compound, symmetry, system, theory, result
SrZnPF, No. 129, "(102) surface, ZnF-terminated, with SrP beneath", r²SCAN, outward displacement of the outermost F atoms relative to the slab centre 0.04 Å; outward displacement of the outermost Zn atoms relative to the slab centre -0.28 Å
Mg4PdAu3 intermetallic, No. 166, "(01-18) surface, Mg4PdAu3-terminated, with Mg4PdAu3 beneath", r²SCAN, outward displacement of the outermost Au atoms relative to the slab centre -0.09 Å; outward displacement of the outermost Mg atoms relative to the slab centre 0.06 Å; outward displacement of the outermost Pd atoms relative to the slab centre -0.21 Å
half-Heusler TiRhSb, No. 216, "(100) surface, terminated by a half layer of Rh, with TiSb beneath", r²SCAN, outward displacement of the outermost Rh atoms relative to the slab centre -0.36 Å
C8H6Br2Cl2CuN4, No. 14, "(001) surface, terminated by H (out of NH), with C, N (out of NH), H, C, C, Cl, NBr, C, CuH2, C, NBr, Cl, C, C, H, NH, C, C, NH and H beneath", r2SCAN+rVV10, outward displacement of the outermost H atoms relative to the slab centre 0.05 Å
Sc4RhPt2Zn, R-3m, "(10-11) surface, ending in half a plane of Zn over Sc", r²SCAN, outward displacement of the outermost Zn atoms relative to the slab centre -0.04 Å
NbO2 (niobium oxide), No. 12, "(001) surface, NbO3-terminated, with Nb beneath", r²SCAN, outward displacement of the outermost Nb atoms relative to the slab centre -0.15 Å
AgZnInTe3, Cm, "(010) surface, ending in AgZnInTe3 over AgZnInTe3", r2SCAN+rVV10, outward displacement of the outermost Ag atoms relative to the slab centre -0.60 Å; outward displacement of the outermost Zn atoms relative to the slab centre -0.65 Å; outward displacement of the outermost In atoms relative to the slab centre -0.59 Å
KBi2CuS4 (potassium bismuth copper sulfide), No. 36, "(100) surface, terminated by a half layer of KBi2CuS4, with KBi2CuS4 beneath", r²SCAN, outward displacement of the outermost Cu atoms relative to the slab centre -0.62 Å; outward displacement of the outermost Bi atoms relative to the slab centre -0.22 Å; outward displacement of the outermost K atoms relative to the slab centre -0.11 Å
Cs2Na3TlO4 (cesium sodium thallium oxide), No. 14, "(001) surface, Na-terminated, with Na and O beneath", r²SCAN, outward displacement of the outermost Na atoms relative to the slab centre -0.17 Å
SrMgAu, Pnma, "(001) surface, ending in Sr over Au", r²SCAN, outward displacement of the outermost Sr atoms relative to the slab centre 0.10 Å
CsV(SO4)2, No. 147, "(10-10) surface, O-terminated, with SO beneath", r2SCAN+U, outward displacement of the outermost O atoms relative to the slab centre -1.14 Å
Sc2(CN2)3, No. 167, "(10-11) surface, CN2-terminated, with N beneath", r²SCAN, outward displacement of the outermost C atoms relative to the slab centre 0.03 Å